{"compound": "HfMnCu4", "space_group": "F-43m", "method": "r2SCAN", "average partial charge on hafnium by Bader partitioning [e]": 1.56, "average partial charge on manganese by Bader partitioning [e]": 0.46, "average partial charge on copper by Bader partitioning [e]": -0.50}
{"compound": "Ba3Ti2VO9", "space_group": "C2/m, monoclinic", "method": "r2SCAN+U", "shear elastic modulus [GPa]": 111, "Young's modulus [GPa]": 269, "Poisson's coefficient ν": 0.21, "density ρ [g/cc]": 6.12, "incompressibility K [GPa]": 155, "universal anisotropy index A^U": 0.13}
{"compound": "K3Sr(BO3)2", "space_group": "P-3m1, trigonal", "method": "r2SCAN", "formation energy [eV per atom]": -2.4}
{"compound": "La6CP2Se3", "space_group": "C2/m, monoclinic", "method": "r2SCAN+rVV10", "mean La Bader volume [Å3]": 22.6, "mean C Bader volume [Å3]": 23.4, "mean P Bader volume [Å3]": 31.4, "mean Se Bader volume [Å3]": 33.4}
{"compound": "La3Ni2Zn9", "space_group": "Immm, orthorhombic", "method": "r2SCAN", "L* value": 82, "colour parameter a*": 1, "colour coordinate b*": 1, "chroma (C*ab)": 1}
{"compound": "KYTi2O6", "space_group": "C2/c, monoclinic", "method": "r2SCAN", "VB1–VB2 splitting [eV]": 0.06}
{"compound": "ordered Zr0.5Ti0.5As0.5P0.5", "space_group": "P-6m2, hexagonal", "method": "r2SCAN", "σ_abs/V for a small spherical nanoparticle in water at λ = 400–700 nm [μm²/μm³]": 14, "σ_abs/V for a small spherical nanoparticle in water at λ = 700–1350 nm [μm²/μm³]": 5.7}
{"compound": "Tl3SmSb2Se6", "space_group": "C2/m", "method": "r2SCAN+rVV10", "EFG Vzz (Sb) [×10²¹ V/m²]": -1.96, "EFG asymmetry (Sb)": 0.20, "magnitude of e²qQ/h at the Sb site [MHz]": 25.8, "highest ν_NQR(Sb) [MHz]": 7.67}